compound & symmetry & system & method & Mo-C bond length (most elongated bond of this type) under a tensile strain of 17.5% [angstrom] \\
\hline
Mo2C & Pbcn & ζ-Fe2N-type structure, axes a < c < b, in tension along [100], other stresses relaxed & r²SCAN & 2.177 \\